First-principles data

ordered Ba0.5Ca0.5Sb2 (Pm), (001) plane strained biaxially by +1.6%
functional: DFT (PBEsol)
calculated band gap: 0.00 eV

hexagonal GaN, biaxially strained by +2.4% in the (11-20) plane, cell otherwise fixed
functional: PBE0@PBE
calculated band gap: 3.08 eV
measured: unstrained GaN (P63mc): band gap = 3.4 eV (bulk)